Calculated properties

According to r2SCAN+rVV10 on rescaled rev-vdW-DF2 geometries, atomic P on the Mo(110) surface (1.8 P atoms/nm², most stable site) (remark: the same calculation in rev-vdW-DF2 missed its lab check on pure metals) has a ΔE_P = E(P*) + (3/2) E(H₂, gas) − E(*) − E(PH₃, gas) of -2.54 eV.
At the rev-vdW-DF2 on r2SCAN+rVV10 geometries level, one O₂ molecule on unsupported graphene containing a single-hexagon pore of six vacant sites (remark: r2SCAN+rVV10 missed its lab check on the few such cases measured; the molecule can also react with the sheet) shows a ΔE_ads in the physisorption well (negative when bound) of -0.165 eV.